DFT results

At the r²SCAN level, a Ga atom (bonded to 4 O; 3.63 Å from the defect) at interstitial H (charge -1; as H on metal; nearest metals Zn at 1.7 Å, Ga at 1.7 Å, Zn at 2.7 Å, Ga at 3.2 Å and Ga at 3.2 Å) in glassy InGaZnO$_4$ (remark: such values missed their lab check; a learned potential made the glass; usually not the lowest form at this charge) shows a quadrupole coupling C_Q of ⁷¹Ga of 21.7 MHz and a field-gradient asymmetry η of 0.70.